DFT results

formula	symmetry	system	method	remark	result
Mg$_2$MnSe$_3$	Cm, monoclinic	neutral missing Se atom (next to 2 Mg and 2 Mn), periodic cell with 30 atoms	DFT (PBEsol)	not the ground state; doubtful: it relaxed to a cell whose proportions differ from the given one's by over 8%	computed largest energy gap near the Fermi level 0.917 eV; computed ε(lowest unoccupied) − ε(highest occupied) 0.917 eV
orthorhombic Co2CuF8Sr	Cmmm	(010) slab, 10.8 Å thin film	HSE06 hybrid DFT	-	computed electronic band gap 2.0 eV
HfTaAl$_4$	F$\bar{4}$3m, cubic	Zr on the Hf site, on 1 of 4 sublattice sites	revTPSS	-	N(E) within ~0.4 eV of E$_F$ 0.460 states/eV per atom
Ra$_2$VNbO$_6$	Fm$\bar{3}$m, cubic	-	r2SCAN-L	not the ground state	N(E) within ~0.4 eV of E$_F$ 0.289 states/eV per atom; spin polarization near the Fermi level 94.72 %; largest local magnetic moment (spin contribution) 1.669 μB
Co2AuCu3Sn6	P312	(11-20) surface, 3.5 Å film	HSE06 hybrid DFT	-	computed electronic band gap 0.0 eV
CaRhBi2	P4/nmm	-	MACE-MPA-0 (machine-learned potential)	-	elastic constant C$_{44}$ 16.10 GPa; Poisson's ratio ν$_H$ in the Hill approximation 0.295; longitudinal wave speed c$_L$ in a polycrystal 2.727 km s⁻¹; transverse wave speed c$_T$ in a polycrystalline solid 1.471 km s⁻¹; θ$_D$ from the mean sound velocity 163.7 K
K3BiAs6Se12	P-3	neutral Se vacancy (4-fold site), 44-atom cell, from the pure elements	r2SCAN meta-GGA	-	defect formation energy 1.3 eV
ordered Hf$_{0.75}$Zr$_{0.25}$C	P4/mmm, tetragonal	-	r2SCAN meta-GGA	-	N(E) within ~0.2 eV of E$_F$ 0.124 states/eV per atom
SnMoTe$_4$	P$\bar{6}$m2, hexagonal	-	r2SCAN meta-GGA	doubtful	N(E) within ~0.4 eV of E$_F$ 0.374 states/eV per atom
Ca6NiAs2	P-62m	(10-10) surface, 6.8 Å film	r2SCAN+rVV10	-	computed electronic band gap 0.0 eV
Pd$_7$Al$_3$	C2/m, monoclinic	-	vdW-DF3-opt1	doubtful: it includes the strain energy of another functional's geometry	ΔE$_f$ -0.8 eV per atom
Pd$_5$SnP	P4/mmm, tetragonal	Ge on the Sn site, on 1 of 4 sublattice sites	DFT (PBEsol)	-	substitutional energy 0.6 eV
Al2Te3	Cc	(010) surface, 6.3 Å film	MGGAC	-	ionization potential 5.8 eV
TiRu2Ni	P4/mmm	-	PET-OMat-S (machine-learned potential)	-	average volume per atom 13 Å3/atom
orthorhombic Mo3ReS4Se4	Imm2	Sc substituting for Mo (Sc_Mo) (next to 4 S and 2 Se), on 1 of 6 sublattice sites	HSE06 hybrid DFT	doubtful: it includes the strain energy of another functional's geometry	substitutional energy -2.2 eV
Ca$_4$GeTe$_3$S$_2$	P1, triclinic	-	PET-OMAD-S (machine-learned potential)	-	bulk modulus 42 GPa